Task: estimate the v2-sregTM result for kotulskite (PdTe) in P63/mmc.
Answer: electronic DOS in a window of about ±0.2 eV centered on the Fermi energy 0.532 states/eV per atom and Fermi velocity averaged over the Fermi surface 5.606 10⁵ m/s

Q: What does WC give for orthorhombic Ca2BiSb2 in Immm, No. 71?
A: The electronic DOS in a window of about ±0.2 eV centered on the Fermi energy is 0.425 states/eV per atom.

Q: What does mBEEF give for orthorhombic germanium telluride in Cmcm, No. 63?
A: The electronic DOS in a window of about ±0.2 eV centered on the Fermi energy is 0.156 states/eV per atom and the Fermi velocity averaged over the Fermi surface is 6.150 10⁵ m/s.

Task: estimate the r²SCAN+SOC result for tetragonal Nb2IrPt5 in I4/mmm, No. 139 (-2% axial strain in the [100] direction).
Answer: electronic DOS in a window of about ±0.2 eV centered on the Fermi energy 0.881 states/eV per atom, E_strained − E_unstrained 6.731 meV per atom and uniaxial stress σ (positive in tension) -7.268 GPa

Task: estimate the HSE06 hybrid DFT result for BaCaIr2Ge6 in Amm2 (at 6 GPa).
Answer: electronic DOS in a window of about ±0.2 eV centered on the Fermi energy 0.298 states/eV per atom

Task: estimate the optB88-vdW result for tetragonal SrMg2InSn in I4mm, No. 107 (sheared by +1.8% between the [110] and [001] axes).
Answer: electronic DOS in a window of about ±0.2 eV centered on the Fermi energy 0.264 states/eV per atom, E_strained − E_unstrained 0.808 meV per atom and shear stress component 0.502 GPa

Task: estimate the AM05+SOC result for WRhAl in P3112.
Answer: electronic DOS in a window of about ±0.2 eV centered on the Fermi energy 0.583 states/eV per atom

Task: estimate the DFT-LDA result for PtRhCu6 in P4/mmm.
Answer: electronic DOS in a window of about ±0.2 eV centered on the Fermi energy 0.668 states/eV per atom

Task: estimate the r2SCAN meta-GGA result for tetragonal Au4Si in I-42m, No. 121 (-3% axial strain in the [110] direction).
Answer: electronic DOS in a window of about ±0.2 eV centered on the Fermi energy 0.107 states/eV per atom, E_strained − E_unstrained 1.657 meV per atom and uniaxial stress σ (positive in tension) -1.280 GPa

Task: estimate the r2SCAN meta-GGA result for tetragonal TiVMo6 in P4/mmm, No. 123.
Answer: electronic DOS in a window of about ±0.2 eV centered on the Fermi energy 0.560 states/eV per atom

Q: What does DFT (PBEsol) give for B2 PtAl in Pm-3m?
A: The electronic DOS in a window of about ±0.2 eV centered on the Fermi energy is 0.329 states/eV per atom and the Fermi velocity averaged over the Fermi surface is 10.23 10⁵ m/s.

Task: estimate the v2-sregTM result for orthorhombic niobium disilicide in Cmcm, No. 63 ((001) plane strained biaxially by -1.2%).
Answer: electronic DOS in a window of about ±0.2 eV centered on the Fermi energy 0.415 states/eV per atom

Task: estimate the SCAN+rVV10 result for tetragonal YNiGa2Al4 in P4/mmm, No. 123.
Answer: electronic DOS in a window of about ±0.2 eV centered on the Fermi energy 0.182 states/eV per atom

Q: What does DFT (PBEsol) give for rhombohedral In4NP3 in R3m, No. 160 ((0001) biaxial strain, ε∥ = +3%, ε⊥ = 0) (remark: doubtful: the average over energy may be far from the value at the Fermi level itself, and can even change the other way)?
A: The electronic DOS in a window of about ±0.2 eV centered on the Fermi energy is 0.063 states/eV per atom.

Q: What does DFT (PBEsol) give for tetragonal Ti3NbNi2 in P4/mmm, No. 123?
A: The electronic DOS in a window of about ±0.2 eV centered on the Fermi energy is 1.281 states/eV per atom, the stiffness matrix element C11 is 178.8 GPa, the stiffness matrix element C12 is 185.6 GPa, the stiffness matrix element C13 is 129.8 GPa, the stiffness matrix element C33 is 185.3 GPa and the stiffness matrix element C44 is 51.90 GPa.

Q: What does OFR2 give for orthorhombic TiAgInSn in Pmmm, No. 47 (at the lattice parameters of ZrAgInSn)?
A: The electronic DOS in a window of about ±0.2 eV centered on the Fermi energy is 0.523 states/eV per atom and the Fermi velocity averaged over the Fermi surface is 4.371 10⁵ m/s.

Q: What does r2SCAN meta-GGA give for V3Mo2Rh in P4/mmm (on the lattice of Ta3Mo2Rh)?
A: The electronic DOS in a window of about ±0.2 eV centered on the Fermi energy is 0.856 states/eV per atom, the free-carrier plasma energy averaged over all directions is 3.205 eV, the unscreened plasma energy in the basal plane is 3.426 eV, the ωp ∥ c is 2.708 eV, the (ρλ)_avg over directions is 15.66 10⁻¹⁶ Ω m² and the bulk resistivity × MFP, basal plane is 13.58 10⁻¹⁶ Ω m².

Q: What does DFT (PBEsol) give for trigonal MoTaC2 in P3m1, No. 156?
A: The electronic DOS in a window of about ±0.2 eV centered on the Fermi energy is 0.442 states/eV per atom.

Task: estimate the DFT (PBEsol) result for orthorhombic MoRuNi2 in Pmm2, No. 25.
Answer: electronic DOS in a window of about ±0.2 eV centered on the Fermi energy 0.988 states/eV per atom, Fermi velocity averaged over the Fermi surface 2.607 10⁵ m/s, GH 106.5 GPa, aggregate Young's modulus Y (VRH) 283.1 GPa, free-carrier plasma energy averaged over all directions 4.578 eV and (ρλ)_avg over directions 8.025 10⁻¹⁶ Ω m²

Q: What does MS1 give for B2 VRu in Pm-3m (+2% biaxial strain in the (110) plane)?
A: The electronic DOS in a window of about ±0.2 eV centered on the Fermi energy is 1.566 states/eV per atom, the Fermi velocity averaged over the Fermi surface is 3.132 10⁵ m/s, the E_strained − E_unstrained is 9.811 meV per atom and the mean in-plane stress σ∥ (positive = tensile) is 6.667 GPa.

Task: estimate the AM05 result for Ba2Zn4AlGaGe2 in Amm2 (on the lattice of Ba2Zn4AlGaSn2).
Answer: electronic DOS in a window of about ±0.2 eV centered on the Fermi energy 0.375 states/eV per atom

Q: What does DFT-LDA give for orthorhombic HfGaAl in Imma, No. 74?
A: The electronic DOS in a window of about ±0.2 eV centered on the Fermi energy is 0.309 states/eV per atom.

Task: estimate the HSE06 hybrid DFT result for fluorite-type cobalt disilicide (-3% axial strain in the [111] direction).
Answer: electronic DOS in a window of about ±0.2 eV centered on the Fermi energy 0.262 states/eV per atom, Fermi velocity averaged over the Fermi surface 9.552 10⁵ m/s, E_strained − E_unstrained 9.692 meV per atom and uniaxial stress σ (positive in tension) -8.443 GPa

Q: What does HSE06 hybrid DFT give for orthorhombic Zr2PtPd in Cmmm, No. 65?
A: The electronic DOS in a window of about ±0.2 eV centered on the Fermi energy is 0.830 states/eV per atom and the Fermi velocity averaged over the Fermi surface is 4.958 10⁵ m/s.